Within r2SCAN with independent particles and HSE06's gap, at 589 nm, spinel Ni2GeO4 (gap: HSE06, wavelength: 589, thickness: 500) is found to have a refractive index n at 589 nm (below the direct band gap) of 2.09 and a double refraction at 589 nm (if that is longer than the direct-gap wavelength) of 0.016.
Hf3GeO8 (I-42m) (gap: HSE06, wavelength: 589, thickness: 500) was studied in r2SCAN with independent particles and HSE06's gap, at 589 nm, where its refractive index n at 589 nm (below the direct band gap) equals 2.08 and its double refraction at 589 nm (if that is longer than the direct-gap wavelength) equals 0.067.
Within r2SCAN with independent particles and HSE06's gap, at 589 nm, Si6O11(C4H10N2)(OH)2 (C2/c) (gap: HSE06, wavelength: 589, thickness: 500) is found to have a refractive index n at 589 nm (below the direct band gap) of 1.48 and a double refraction at 589 nm (if that is longer than the direct-gap wavelength) of 0.011.
Li3UO4 (I4/mmm) (gap: HSE06, wavelength: 589, thickness: 500) was studied in r2SCAN with independent particles and HSE06's gap, at 589 nm, where its refractive index n at 589 nm (below the direct band gap) equals 1.93 and its double refraction at 589 nm (if that is longer than the direct-gap wavelength) equals 0.103.
Sr3Al2O6 (I4/mmm) (gap: HSE06, wavelength: 589, thickness: 500) was studied in r2SCAN with independent particles and HSE06's gap, at 589 nm, where its refractive index n at 589 nm (below the direct band gap) equals 1.82 and its double refraction at 589 nm (if that is longer than the direct-gap wavelength) equals 0.026.